First-principles data

ZrHfO$_{4}$ (space group Pc, no. 7), La at the Zr position neighboring Al at the Hf position, polar orthorhombic phase, Hf and Zr in alternate (001) planes, charge -1, spin 1/2, about C1 symmetry, nucleus: O with 1 Al at 1.87 Å, 1 O at 2.11 Å, 1 Zr at 2.14 Å and 1 La at 2.50 Å, with the most spin by HSE06 (remark: this charge is never the stable one) => isotropic ¹⁷O hyperfine coupling a -59.3 MHz, axial ¹⁷O hyperfine coupling b (A∥ = a + 2b) -79.0 MHz, quadrupole coupling eQVzz/h of ¹⁷O -7.61 MHz, field-gradient asymmetry η 0.59, net spin on the atom (in its Voronoi cell) 0.491 electrons, net s spin on the atom (in its PAW sphere) 0.011 electrons
beta-Ga$_{2}$O$_{3}$ (space group C2/m, no. 12), Ag at the Ga position, charge 0, spin 1, on the Ga site with 6 O at a mean 2.00 Å, about Cs symmetry, nucleus: O with 2 Ga at 1.81 to 1.82 Å and 1 Ag at 2.08 Å, 2.08 Å from the atom with the most spin by HSE06 => isotropic ¹⁷O hyperfine coupling a -46.6 MHz, axial ¹⁷O hyperfine coupling b (A∥ = a + 2b) -11.8 MHz, quadrupole coupling eQVzz/h of ¹⁷O 7.56 MHz, field-gradient asymmetry η 0.17, net spin on the atom (in its Voronoi cell) 0.137 electrons, net s spin on the atom (in its PAW sphere) 0.012 electrons
HfO2 (space group Pca21), Ti on Hf's site next to Zr on Hf's site, charge -1, spin 1/2, about C1 symmetry, nucleus: O with 3 Hf at 2.09 to 2.20 Å and 1 Ti at 2.18 Å, 2.18 Å from the atom with the most spin by DD-PBE0 on HSE06 geometries (remark: the electron may be partly the host's own) => isotropic ¹⁷O hyperfine coupling a 1.76 MHz, axial ¹⁷O hyperfine coupling b (A∥ = a + 2b) -2.09 MHz, quadrupole coupling eQVzz/h of ¹⁷O -1.54 MHz, net spin on the atom (in its Voronoi cell) 0.013 electrons
wurtzite ZnO (space group P6$_{3}$mc, no. 186), O vacancy defect neighboring Cu at the Zn position, charge 0, spin 1/2, about Cs symmetry, nucleus: O with 4 Zn at 1.97 to 2.01 Å, 3.12 Å from the atom with the most spin by r2SCAN on HSE06 geometries (remark: this charge is never the stable one; in a test radical the isotropic part was over 25% off the all-electron value) => isotropic ¹⁷O hyperfine coupling a -5.86 MHz, axial ¹⁷O hyperfine coupling b (A∥ = a + 2b) -2.09 MHz
alpha-quartz SiO$_{2}$, O vacancy defect neighboring S at the O position, charge +1, spin 1/2, about C1 symmetry, nucleus: O with 2 Si at 1.61 to 1.63 Å, 1.63 Å from the atom with the most spin by PBEsol on HSE06 geometries (remark: this charge is never the stable one) => isotropic ¹⁷O hyperfine coupling a -33.9 MHz, axial ¹⁷O hyperfine coupling b (A∥ = a + 2b) -11.6 MHz, quadrupole coupling eQVzz/h of ¹⁷O -4.54 MHz, net spin on the atom (in its Voronoi cell) 0.070 electrons
theta-Al$_{2}$O$_{3}$, Al vacancy defect neighboring N at the O position, charge 0, spin 1, on the Al site with 4 O at a mean 1.77 Å and the O site with 3 Al at a mean 1.83 Å, about Cs symmetry, nucleus: O with 1 N at 1.27 Å and 2 Al at 1.94 to 1.95 Å, 1.27 Å from the atom with the most spin by DD-PBE0 on HSE06 geometries => isotropic ¹⁷O hyperfine coupling a -30.1 MHz, axial ¹⁷O hyperfine coupling b (A∥ = a + 2b) 16.1 MHz, quadrupole coupling eQVzz/h of ¹⁷O -8.68 MHz, net spin on the atom (in its Voronoi cell) 0.334 electrons
monoclinic ZrO$_{2}$, Pb at the Zr position, charge -1, spin 1/2, about C1 symmetry, nucleus: O with 2 Zr at 1.99 to 2.10 Å and 1 Pb at 2.17 Å, 2.17 Å from the atom with the most spin by HSE06 (remark: this charge is never the stable one) => isotropic ¹⁷O hyperfine coupling a -60.8 MHz, axial ¹⁷O hyperfine coupling b (A∥ = a + 2b) -16.4 MHz, quadrupole coupling eQVzz/h of ¹⁷O -2.07 MHz, field-gradient asymmetry η 0.37, net spin on the atom (in its Voronoi cell) 0.099 electrons, net s spin on the atom (in its PAW sphere) 0.007 electrons
rutile GeO$_{2}$ (space group P4$_{2}$/mnm, no. 136), O vacancy defect neighboring Al at the Ge position, charge 0, spin 1/2, about C2v symmetry, nucleus: O with 3 Ge at 1.87 to 1.91 Å, 1.88 Å from the atom with the most spin, mean of 2 alike by DD-PBE0 on HSE06 geometries (remark: this charge is never the stable one) => isotropic ¹⁷O hyperfine coupling a -24.5 MHz, axial ¹⁷O hyperfine coupling b (A∥ = a + 2b) -4.17 MHz, quadrupole coupling eQVzz/h of ¹⁷O 8.31 MHz, net spin on the atom (in its Voronoi cell) 0.026 electrons
MgO (space group Fm-3m, no. 225), Li at the Mg position neighboring Li at the Mg position, charge -1, spin 1/2, about C2v symmetry, nucleus: O with 4 Mg at 2.04 to 2.06 Å and 2 Li at 2.10 to 2.11 Å, 3.12 Å from the atom with the most spin by DD-PBE0 on HSE06 geometries (remark: HSE06, which gave the structure, may spread the hole too far) => isotropic ¹⁷O hyperfine coupling a -7.18 MHz, axial ¹⁷O hyperfine coupling b (A∥ = a + 2b) -7.80 MHz, quadrupole coupling eQVzz/h of ¹⁷O -0.88 MHz, net spin on the atom (in its Voronoi cell) 0.045 electrons
anatase TiO$_{2}$ (space group I4$_{1}$/amd, no. 141), Y at the Ti position neighboring N at the O position, charge -1, spin 1/2, about C2v symmetry, nucleus: O with 2 Ti at 1.85 to 1.93 Å and 1 Y at 2.14 Å, 2.73 Å from the atom with the most spin, mean of 2 alike by r2SCAN on HSE06 geometries (remark: this charge is never the stable one; in a test radical the isotropic part was over 25% off the all-electron value) => isotropic ¹⁷O hyperfine coupling a -0.46 MHz, axial ¹⁷O hyperfine coupling b (A∥ = a + 2b) 0.66 MHz
antiferrodistortive TiSrO$_{3}$, Pt at the Ti position, charge +1, spin 1/2, about C1 symmetry, nucleus: O with 1 Pt at 1.93 Å, 1 Ti at 2.07 Å and 2 Sr at 2.65 to 2.68 Å, 1.93 Å from the atom with the most spin by DD-PBE0 on HSE06 geometries (remark: some of the distortion may be the host's own) => isotropic ¹⁷O hyperfine coupling a -9.08 MHz, axial ¹⁷O hyperfine coupling b (A∥ = a + 2b) -23.4 MHz, quadrupole coupling eQVzz/h of ¹⁷O -6.79 MHz, net spin on the atom (in its Voronoi cell) 0.144 electrons
hafnon (HfSiO$_{4}$), Y at the Hf position, charge 0, spin 1/2, about C1 symmetry, nucleus: O with 1 Si at 1.64 Å and 2 Hf at 2.14 to 2.26 Å, 2.66 Å from the atom with the most spin by PBEsol on HSE06 geometries (remark: the defect's images may have set the spin's place) => isotropic ¹⁷O hyperfine coupling a -3.81 MHz, axial ¹⁷O hyperfine coupling b (A∥ = a + 2b) -2.74 MHz, quadrupole coupling eQVzz/h of ¹⁷O 3.10 MHz, net spin on the atom (in its Voronoi cell) 0.016 electrons
cubic Y2O3 (space group Ia-3), F on O's site next to Ge on Y's site, charge -1, spin 1/2, on the Y site with 6 O at a mean 2.28 Å, about C1 symmetry, nucleus: O with 3 Y at 2.18 to 2.20 Å, 3.18 Å from the atom with the most spin by r2SCAN on HSE06 geometries (remark: in a test radical the isotropic part was over 25% off the all-electron value) => isotropic ¹⁷O hyperfine coupling a -12.6 MHz, axial ¹⁷O hyperfine coupling b (A∥ = a + 2b) -2.92 MHz
cassiterite (SnO$_{2}$), Cu at the Sn position, charge 0, spin 3/2, about C2v symmetry, nucleus: O with 1 Cu at 1.92 Å and 2 Sn at 2.05 Å, 1.92 Å from the atom with the most spin by PBEsol on HSE06 geometries (remark: the ground state is unsure) => isotropic ¹⁷O hyperfine coupling a -22.5 MHz, axial ¹⁷O hyperfine coupling b (A∥ = a + 2b) -6.27 MHz, quadrupole coupling eQVzz/h of ¹⁷O 6.72 MHz, net spin on the atom (in its Voronoi cell) 0.169 electrons